Computed values

[LAK on r2SCAN geometries] cubic SrTiO3 (Pm-3m) doped with Ce on 3.7% of the Ti sites (6.2×10²⁰ cm⁻³), periodic array of neutral dopants, at the undoped r2SCAN lattice, no spin-orbit coupling (remark: not checked against measurements; forms that distort the whole host were lower): mean energy of the Ce f level in the conduction band (above the valence band edge) = 3.54 eV, bottom of the Ce f level in the conduction band (above the valence band edge) = 3.01 eV, top of the Ce f level in the conduction band (above the valence band edge) = 4.13 eV, filling of the Ce f level in the conduction band = 0.0 %, share on Ce of the Ce f level in the conduction band = 57 %